DFT results

crystal  case  functional  remark  result
elementary step CH3NC(CH3)O* + * → CH3C(O)NCH2* + H* on Ru(0001)  -  harmonic transition-state theory on rev-vdW-DF2  this method missed its lab check on barriers  base-10 logarithm of the forward reaction rate constant in s⁻¹ at 200 °C 8.7; base-10 logarithm of the forward reaction rate constant in s⁻¹ at 300 °C 9.4; base-10 logarithm of the forward reaction rate constant in s⁻¹ at 400 °C 9.9; log10 of the backward rate constant in site⁻¹ s⁻¹ at 300 °C and unit coverages 5.8
surface reaction cyclo[CCCCHCHCH](a) → CCHCHCHCC(a) on the Ir(111) facet  -  harmonic transition-state theory on r2SCAN+rVV10//rev-vdW-DF2  the same calculation in rev-vdW-DF2 missed its lab check on barriers  base-10 logarithm of the forward reaction rate constant in s⁻¹ at 200 °C 3.6; base-10 logarithm of the forward reaction rate constant in s⁻¹ at 300 °C 5.3; base-10 logarithm of the forward reaction rate constant in s⁻¹ at 400 °C 6.5; log₁₀ of the backward rate constant k_b (s⁻¹) at 300 °C -2.7
reaction MoH2Cp2* + O* → MoH2(cyclo[CCHCHCHCH])(Cp)* + OH* on Mo(110) precovered with 11.4 O per nm²  cell cross-section 1.75 nm^2  harmonic transition-state theory on rev-vdW-DF2  this method missed its lab check on clean surfaces' barriers; the layer rearranges into a lower form than its reference; the layer has a lower arrangement that the search missed; the layer rearranges into a higher form than its reference, and a lower one may exist; may be too fast, as any rise to the separated fragments isn't counted  200 °C forward rate constant per site at unit coverages, log10(k/s⁻¹) 0.2; 300 °C forward rate constant per site at unit coverages, log10(k/s⁻¹) 2.7; 400 °C forward rate constant per site at unit coverages, log10(k/s⁻¹) 4.5
reaction of an adsorbed chlorine atom with Si3H8* to produce surface-bound SiH3SiH2SiH2 and HCl species on the Si-terminated C49-TiSi2(021) facet (unit cell with a < c < b)  -  harmonic transition-state theory on rev-vdW-DF2  this method missed its lab check on barriers; an adsorbate has partly split  200 °C forward rate constant per site at unit coverages, log10(k/s⁻¹) -8.0; 300 °C forward rate constant per site at unit coverages, log10(k/s⁻¹) -4.1; 400 °C forward rate constant per site at unit coverages, log10(k/s⁻¹) -1.3